First-principles data

decomposition of adsorbed MoO(OH)Br₂ to adsorbed MoOBr₂ and adsorbed OH on the Mo(321) surface / rev-vdW-DF2 (remark: further bonds break past the saddle) / Mo-O distance in the transition state (breaking bond) 2.45 Å / magnitude of the transition state's imaginary frequency (rigid slab) 182 cm-1 / net Bader charge on the adsorbate in the transition state -1.92 e / zero-point correction to the forward barrier -0.04 eV